Calculated properties

dissociative ionization of isolated PdF(2,4-pentanedionate) by electron impact, forming PdF plus a rearranged 2,4-pentanedionate cation and 2 electrons (acac: acetylacetonato) was studied in B2GP-PLYP-D3(BJ)//ωB97X-D3(BJ) (remark: not checked against measurements), where its thermochemical reaction threshold ΔE(0 K) equals 11.17 eV.
Within B2GP-PLYP-D3(BJ)//ωB97X-D3(BJ), the gas-phase ion-pair formation e⁻ + Pt(OH)(dmap) → Pt(OH)⁻ + dmap⁺ (rearranged) + e⁻ (dmap: 1-dimethylamino-2-propoxo) (remark: not checked against measurements) is found to have a thermochemical reaction threshold ΔE(0 K) of 6.65 eV.
Within PBE0-D3(BJ)//ωB97X-D3(BJ), the gas-phase dissociative electron attachment e⁻ + Cu(nacnac)(SMe2) → Cu(SMe2) + nacnac⁻ (nacnac: N,N'-dimethyl-2,4-pentanediiminato) (remark: not checked against measurements) is found to have a thermochemical reaction threshold ΔE(0 K) of 2.23 eV.
Within PBE0-D3(BJ)//ωB97X-D3(BJ), the gas-phase dissociative electron attachment e⁻ + GaCl2(iPr-amd) → GaCl(iPr-amd)⁻ + Cl (iPr-amd: N,N'-diisopropylacetamidinato) (remark: not checked against measurements) is found to have a thermochemical reaction threshold ΔE(0 K) of 2.82 eV.
Within ωB97M-V//ωB97X-D3(BJ), the gas-phase dissociative ionization e⁻ + ScCl2(OtBu) → ScCl(OtBu) + Cl⁺ + 2 e⁻ (remark: not checked against measurements) is found to have a thermochemical reaction threshold ΔE(0 K) of 18.23 eV.
Within CCSD(T)//ωB97X-D3(BJ), the F-loss channel forming Co(CO)3⁻ in DEA to gaseous CoF(CO)3 (remark: not checked against measurements; a large triples correction; a ground state's spin is unsure) is found to have a thermochemical reaction threshold ΔE(0 K) of 2.06 eV.